Calculated properties

Compound  Case  Method  Remark  Result
amorphous Al2O3 on amorphous InGaZnO4  In atom (bonded to 5 O at 2.11 to 2.41 Å and 1 Cl at 2.58 Å; bonded to the added Cl; 0.4 Å into the amorphous Al2O3 from the interface) at an O vacancy with added Cl (charge +1; 2.1 Å into the amorphous Al2O3 from the interface) in a stack  HSE06 ΔSCF  atoms' shifts narrowly missed their lab check; one small model of the interface; includes a wider rearrangement of the stack  ΔBE (In 3d, same atom, with defect minus without) 0.77 eV
a-In–Ga–Zn–O with cation ratio In:Ga:Zn = 4:1:1  In atom (with a share of the trapped electrons; neighbours O at 2.10, 2.18, 2.21 and 2.39 Å; nearest metal In at 2.92 Å; 1.88 Å from the defect) at an O vacancy (charge 0; the missing O was bonded to 4 In; nearest metals In at 1.9 Å, In at 2.2 Å, In at 2.3 Å, In at 2.7 Å and In at 3.9 Å)  LAK ΔSCF on r²SCAN geometries  not checked against measurements; a learned potential made the glass  In 3d core-level shift (CLS) from the mean In binding energy in the pristine film -0.22 eV
amorphous In-Ga oxide (In:Ga = 1:1)  In atom (neighbours O at 2.03, 2.14, 2.17, 2.21 and 2.61 Å; H at 1.85 Å; nearest metal In at 3.20 Å; 1.85 Å from the defect) at an O vacancy holding two H (charge 0; as two H on metals; the missing O was bonded to 3 Ga; nearest metals Ga at 1.6 Å, Ga at 2.1 Å, Ga at 2.4 Å, In at 3.3 Å and Ga at 3.4 Å)  LAK ΔSCF on r²SCAN geometries  not checked against measurements; a learned potential made the glass; includes a lasting rearrangement of the glass  In 3d core-level shift (CLS) from the mean In binding energy in the pristine film -0.34 eV
indium gallium oxide (amorphous, 1 In per 5 Ga)  In atom (with a share of the trapped electrons; neighbours O at 2.19, 2.22, 2.32 and 2.33 Å; nearest metal Ga at 2.78 Å; 2.63 Å from the defect) at interstitial H (charge -1; as a hydroxyl; nearest metals Ga at 2.4 Å, In at 2.6 Å, Ga at 2.7 Å, Ga at 2.9 Å and Ga at 2.9 Å)  LAK ΔSCF on r²SCAN geometries  not checked against measurements; a learned potential made the glass; metals trap two of the electrons, and in HSE06 such forms are almost never as stable as charge +1; without the cell's charged background, about 0.2 eV higher per unit of positive charge  In 3d core-level shift (CLS) from the mean In binding energy in the pristine film -0.51 eV